U2O(PO4)2 (diuranium oxide phosphate) (Cmce); r2SCAN+U; elastic tensor component C44 38.5 GPa; elastic tensor component C55 24.7 GPa; elastic tensor component C66 18.7 GPa
BaZn3 (Pmmn); r2SCAN; elastic tensor component C44 14.6 GPa; elastic tensor component C55 12.7 GPa; elastic tensor component C66 25.7 GPa
BaGd2Te4 (Pnma); r2SCAN+rVV10; elastic tensor component C11 64.8 GPa; elastic tensor component C12 26.0 GPa; elastic tensor component C13 27.6 GPa; elastic tensor component C22 73.5 GPa; elastic tensor component C23 32.7 GPa; elastic tensor component C33 74.2 GPa
Na2BaSnTe4 (I-42m); r2SCAN+rVV10; elastic tensor component C11 45.2 GPa; elastic tensor component C12 18.2 GPa; elastic tensor component C13 15.3 GPa; elastic tensor component C33 45.5 GPa; elastic tensor component C44 12.0 GPa; elastic tensor component C66 1.4 GPa
Ca2GaNbO6 (C2/m); r2SCAN; elastic tensor component C46 6.6 GPa
CaY5In6 (Immm); r2SCAN; elastic tensor component C44 50.0 GPa; elastic tensor component C55 8.7 GPa; elastic tensor component C66 48.9 GPa
CsCeMnO3 (Cmcm); r2SCAN+U; elastic tensor component C44 2.1 GPa; elastic tensor component C55 48.7 GPa; elastic tensor component C66 11.4 GPa
Tl4UO5 (I4/m); r2SCAN; elastic tensor component C16 -0.7 GPa
ordered TiTe1.5Se0.5 (Pm); r2SCAN+rVV10; elastic tensor component C46 5.0 GPa
ZrNbW (Imma); r2SCAN; elastic tensor component C11 281 GPa; elastic tensor component C12 133 GPa; elastic tensor component C13 149 GPa; elastic tensor component C22 240 GPa; elastic tensor component C23 146 GPa; elastic tensor component C33 252 GPa
Se2S (P1); r2SCAN+rVV10; elastic tensor component C44 4.5 GPa; elastic tensor component C55 7.6 GPa; elastic tensor component C66 5.2 GPa; elastic tensor component C14 1.1 GPa; elastic tensor component C15 -1.4 GPa; elastic tensor component C16 0.5 GPa
La3Ga5NbO14 (C2); r2SCAN (remark: elastically unstable); elastic tensor component C44 32.7 GPa; elastic tensor component C55 48.8 GPa; elastic tensor component C66 16.4 GPa; elastic tensor component C15 -5.8 GPa; elastic tensor component C25 7.5 GPa; elastic tensor component C35 0.4 GPa